Computed values

We ran r²SCAN+rVV10 on the reaction Ge-Ge + H2S → Ge-SH + H-Ge of one molecule with one Ge-Ge bond in GeSe (amorphous) (at one 2.6 Å bond picked as typical, with the attacked Ge bonded to 3 Se and 1 Ge, and the leaving Ge to 2 Se and 1 Ge at angles of 94° and 103° to the bond, before the molecule comes) (remark: a learned potential made the glass) and found that its Bader charge on the attacked Ge atom is 0.64 e and its Bader charge q(Ge) of the leaving atom is 0.52 e.

We ran r²SCAN+rVV10 on the reaction Ge-Se + H2S → Ge-SH + H-Se of one molecule with one Ge-Se bond in amorphous GeSe2 (at one 2.44 Å bond picked for a low transition state, with the attacked Ge bonded to 2 Se, and the leaving Se to 2 Ge at an angle of 94° to the bond, at the transition state) (remark: a learned potential made the glass; the attacked bond doesn't fully break) and found that its Bader charge on the attacked Ge atom is 0.75 e, its Bader charge q(Se) of the leaving atom is -0.36 e, its Bader charge on the S atom of the molecule is -0.33 e and its transferred-H Bader charge is 0.15 e.